amorphous Se-Ge-Sb-Te (22 at.% Ge, 22 at.% Sb and 22 at.% Te, balance Se)
functional: r2SCAN+rVV10
remark: a learned potential made the glass; its conductivities tend to be high
minimum thermal conductivity κ_min at 300 K from the Cahill model: 0.26 W/(m K)
Cahill-Pohl minimum thermal conductivity at high temperature: 0.27 W/(m K)
v_L: 2.30 km s⁻¹
S-wave velocity: 1.23 km s⁻¹

amorphous Hf81Ba19 oxide
functional: r2SCAN+rVV10
remark: a learned potential made the glass
minimum thermal conductivity κ_min at 300 K from the Cahill model: 0.78 W/(m K)
Cahill-Pohl minimum thermal conductivity at high temperature: 0.84 W/(m K)
v_L: 4.33 km s⁻¹
S-wave velocity: 2.25 km s⁻¹

amorphous As-Se-Te (37 at.% Se and 25 at.% Te, balance As)
functional: r2SCAN+rVV10
remark: a learned potential made the glass; its conductivities tend to be high
minimum thermal conductivity κ_min at 300 K from the Cahill model: 0.25 W/(m K)
Cahill-Pohl minimum thermal conductivity at high temperature: 0.25 W/(m K)
v_L: 2.17 km s⁻¹
S-wave velocity: 1.13 km s⁻¹

amorphous Hf₁₉.₂Al₁₈.₅O₅₄.₉N₇.₅
functional: r2SCAN+rVV10
remark: a learned potential made the glass
minimum thermal conductivity κ_min at 300 K from the Cahill model: 1.1 W/(m K)
Cahill-Pohl minimum thermal conductivity at high temperature: 1.3 W/(m K)
v_L: 5.54 km s⁻¹
S-wave velocity: 2.93 km s⁻¹

amorphous Te-S-Ge (34 at.% S and 16 at.% Ge, balance Te)
functional: r2SCAN+rVV10
remark: a learned potential made the glass; the alloy has partly unmixed; its conductivities tend to be high
minimum thermal conductivity κ_min at 300 K from the Cahill model: 0.26 W/(m K)
Cahill-Pohl minimum thermal conductivity at high temperature: 0.27 W/(m K)
v_L: 2.28 km s⁻¹
S-wave velocity: 1.27 km s⁻¹

amorphous Te-As-Se (30 at.% As and 14 at.% Se, balance Te)
functional: r2SCAN+rVV10
remark: a learned potential made the glass; its conductivities tend to be high
minimum thermal conductivity κ_min at 300 K from the Cahill model: 0.24 W/(m K)
Cahill-Pohl minimum thermal conductivity at high temperature: 0.24 W/(m K)
v_L: 2.17 km s⁻¹
S-wave velocity: 1.15 km s⁻¹

amorphous S-Te-As-Ge (43 at.% Te, 7 at.% As and 7 at.% Ge, balance S)
functional: r2SCAN+rVV10
remark: a learned potential made the glass; its conductivities tend to be high
minimum thermal conductivity κ_min at 300 K from the Cahill model: 0.27 W/(m K)
Cahill-Pohl minimum thermal conductivity at high temperature: 0.27 W/(m K)
v_L: 2.32 km s⁻¹
S-wave velocity: 1.25 km s⁻¹

amorphous zinc tin indium tungsten oxide (Zn₀.₃₆Sn₀.₃₁In₀.₂W₀.₁₃O₁.₆₇)
functional: r2SCAN+rVV10
remark: a learned potential made the glass
minimum thermal conductivity κ_min at 300 K from the Cahill model: 0.89 W/(m K)
Cahill-Pohl minimum thermal conductivity at high temperature: 0.99 W/(m K)
v_L: 4.81 km s⁻¹
S-wave velocity: 2.44 km s⁻¹